Calculated properties

We ran SCAN on cubic ordered Sr0.5Ca0.5TiO3 [No. 225] and found that its average volume per atom is 11.7 Å³ per atom.
When monoclinic ordered Zn0.5Hg0.5S [No. 8] is calculated with GLLB-SC, the directionally averaged hole effective mass (harmonic mean) is 0.319 m₀.
We ran DFT (LDA) on the neutral V(Sc) defect in cubic Ni2 Sc1 [No. 227] (supercell of 24 atoms) and found that its electronic density of states near the Fermi level (within about 0.4 eV) is 0.892 states/eV per atom.
When a free-standing 2D crystal of rhombohedral Bi1 Sb1 Se1 Te2 [No. 160] (1L nanosheet) is calculated with PBE+D3 (remark: doubtful: it includes the strain energy of another functional's geometry), the enthalpy of formation is -0.17 eV per atom.
When the (001) surface of WGe2 [I4/mmm] (16.4 Å film) is calculated with DFT-PBE (remark: doubtful: it includes the strain energy of another functional's geometry), the surface energy σ is 1.45 J m-2.
When a (100) thin film of MnO2 (manganese dioxide) (about 9 Å thick, with selenium in place of the outermost oxygen) is calculated with DFT (LDA) (remark: doubtful), the electronic density of states near the Fermi level (within about 0.2 eV) is 0.543 states/eV per atom.
We ran CHGNet 0.3.0+D3(BJ) (machine-learned potential) on the (010) facet of orthorhombic ordered Ge0.5Sn0.5O2 [No. 65] (film 9.8 angstroms in thickness) and found that its surface energy σ is 1.20 J m-2.
We ran DFT-PBE on NaCl-type yttrium arsenide and found that its lattice parameter along the a axis is 5.826 Å, its density is 5.502 g cm⁻³, its mean NN distance is 2.913 Å and its closest atom–atom distance is 2.913 Å. When it is measured, a = 5.786 Å (NaCl type) and the density is 5.59 g/cm³ (298 K).
We ran DFT-PBEsol on a free-standing 2D crystal of Ge1 O3 Ti1 and found that its lattice parameter along the a axis is 4.982 Å, its mean NN distance is 1.919 Å, its height difference Δz between the highest and lowest atoms is 4.059 Å and its average bond length from Ge to its 3 closest atoms is 1.959 Å.
When the (010) facet of monoclinic In1 La2 O6 Sc1 [No. 14] (film 11.5 angstroms in thickness) is calculated with DFT-PBE, the conduction band minimum below the vacuum level is 2.78 eV.
We ran LAK on Te substituting for P in Al3NPAs [P3m1] (1 in 4) (remark: doubtful: it includes the strain energy of another functional's geometry) and found that its substitution energy is 2.11 eV.
When the (001) facet of C49 zirconium disilicide (film 5.5 angstroms in thickness) is calculated with DFT-PBE, the work function is 4.28 eV. Measurements on ZrSi2 (Cmcm) find a work function of 4.1 eV.
We ran optB86b-vdW on a free-standing 2D crystal of 3R-MoSSe (1L nanosheet) (remark: doubtful) and found that its conduction band minimum below the vacuum level is 4.48 eV.
We ran DFT-r2SCAN on the neutral Cu(i) defect in rutile-type calcium bromide [No. 136] (supercell of 24 atoms) and found that its total spin magnetic moment of the cell is 0.998 μB and its largest single-site spin moment (m_max) is 0.251 μB.
We ran DFT (LDA) on InAlAsSb [R3m] and found that its electronic density of states near the Fermi level (within about 0.4 eV) is 0.427 states/eV per atom.
When the (010) facet of orthorhombic Ge2 N2 O1 [No. 36] (film 11.6 angstroms in thickness) is calculated with DFT-PBE, the valence band maximum below the vacuum level is 6.57 eV.
We ran DFT-r2SCAN on dhcp palladium [No. 194] and found that its lattice parameter along the a axis is 2.757 Å and its c-axis length is 9.122 Å.
We ran PBE+D3(BJ) on Al substituting for Sn (site 2 of 3) in Sn3Ge3N8 [Pm] (1 in 6) (remark: doubtful: it includes the strain energy of another functional's geometry) and found that its substitution energy is -2.55 eV.
We ran revPBE+D3(BJ) on the (110) facet of cubic aluminum phosphide (film 15.6 angstroms in thickness) and found that its theoretical minimum direct band gap is 1.727 eV. As measured, bulk AlP (zincblende, F-43m) has a smallest direct gap of 3.62 eV (300 K, excitonic gap, photoluminescence).
We ran HSE06@PBE on orthorhombic Al2 Hf1 O5 [No. 63] and found that its theoretical band gap is 6.87 eV.
When the N(O) defect (site 4 of 6) in trigonal Cd1 Mg3 O6 Zn2 [No. 156] (1/18 substitution) is calculated with DFT-PBE, the lattice parameter along the a axis is 3.336 Å, the c-axis length is 16.13 Å, the ⟨dNN⟩ (dopant site, 4-fold coordination) is 2.023 Å and the volumetric strain based on volume per atom is -0.328 %.
When the (100) facet of tetragonal Al3 Sn1 [No. 139] (film 10.6 angstroms in thickness) is calculated with DFT-r2SCAN, the electronic density of states near the Fermi level (within about 0.2 eV) is 0.382 states/eV per atom.
When rhombohedral bismuth triiodide is calculated with PBE+D3(BJ), the lattice parameter along the a axis is 7.525 Å, the c-axis length is 20.64 Å, the density is 5.806 g cm⁻³, the mean NN distance is 3.089 Å and the average layer-to-layer distance is 6.878 Å. Measurements on it find a = 7.5 Å and a density of 5.778 g/cm³ (trigonal, D0_5 type).
We ran DFT (LDA) on the (110) facet of zinc-blende mercury selenide (film 6.5 angstroms in thickness) and found that its theoretical band gap is 0.61 eV. In the lab, bulk HgSe (F-43m) shows a band gap of 0.0 eV (zero-gap material).